Computed values

With r²SCAN0, we obtain for triclinic Au$_2$BaS$_3$SeSi (P1, No. 1) a calculated E$_g$ of 2.69 eV.

With SevenNet-0 (machine-learned potential), we obtain for monoclinic Co$_4$MnPd (P2/m, No. 10) an atomic volume of 11.7 A^3/atom.

Calculations on Cd2SeTe (P3m1) (+4.5% shear strain between [0001] and [11-20]) with r²SCAN yield a calculated E$_g$ of 0.65 eV.

Calculations on trigonal CsMnO$_6$Os (P-31m, No. 162) with r²SCAN yield a magnetization M of 0.23 μB/atom.

Calculations on Ca8Co (Fm-3m) (-1.5% uniaxial strain along [110]) with r²SCAN (remark: doubtful) yield a density of electronic states g(E) within roughly 0.2 eV on either side of the Fermi level of 0.756 states/eV per atom.

With r²SCAN, we obtain for orthorhombic Au$_2$SbSn (Pmc2$_1$, No. 26) (remark: doubtful: it includes the strain energy of another functional's geometry) a ΔH$_f$ of -0.02 eV/atom.

Calculations on monoclinic Hf$_2$Mn (C2/m, No. 12) (on the lattice of Hf2Mo) with GGA-PBEsol yield a magnetization M of 0.12 μB/atom.

With r²SCAN, we obtain for tetragonal Li$_2$SeTeTl$_2$ (P4mm, No. 99) an electron band mass of 0.24 m₀.

With MACE-MPA-0 (machine-learned potential), we obtain for orthorhombic AgCs$_3$Ge$_4$ (Pmmn, No. 59) a Hill shear modulus of 7.85 GPa, an isotropic Young's modulus in the Voigt–Reuss–Hill (VRH) scheme of 20.27 GPa, a ν$_{VRH}$ of 0.290, a longitudinal acoustic velocity (polycrystalline average) of 2.484 km/s, an aggregate shear-wave velocity V$_S$ of 1.350 km/s and a Debye temperature Θ$_D$ from the average sound velocity of 132.9 K.

Calculations on monoclinic HgPb$_2$Sn$_3$Te$_6$ (C2/m, No. 12) (-0.8% uniaxial strain along [010]) with GGA-PBEsol (remark: doubtful) yield a strain energy per atom of 0.360 meV per atom.

With HSE12s, we obtain for Ga2Al4P3Sb3 (P-4m2) a calculated E$_g$ of 1.09 eV.

Calculations on ZnAc2O4 (I4/mmm) with AK13 yield a calculated E$_g$ of 2.20 eV.

Calculations on trigonal Al$_2$In$_2$NP$_3$ (P3m1, No. 156) with r²SCAN (remark: doubtful: the cell is unstable against strain in DFT) yield an elastic modulus C$_{11}$ of 50.18 GPa, an elastic modulus C$_{12}$ of 141.3 GPa, an elastic modulus C$_{13}$ of 53.34 GPa, an elastic modulus C$_{33}$ of 188.8 GPa and an elastic modulus C$_{44}$ of 31.48 GPa.

Calculations on monoclinic Ca$_4$SeSr$_2$Te$_5$ (C2/m, No. 12) (+1% uniaxial strain along [010]) with GGA-PBEsol yield a hole effective mass (harmonic mean over directions) of 0.335 m₀, a strain energy per atom of 0.504 meV per atom and a uniaxial tensile stress (negative in compression) of 0.533 GPa.

Calculations on trigonal Fe$_2$Hf$_3$Se$_4$Ti$_3$Zr$_6$ (P31m, No. 157) (at 3 GPa) with CHGNet 0.3.0 (machine-learned potential) yield an atomic volume of 18.2 A^3/atom.

With GGA-PBEsol, we obtain for tetragonal NbRu$_2$V$_3$ (P4/mmm, No. 123) (on the lattice of V3NbFe2) a mean nearest-neighbor separation of 2.543 Å and an average nearest-neighbor distance at the 14-coordinate Ru site of 2.710 Å.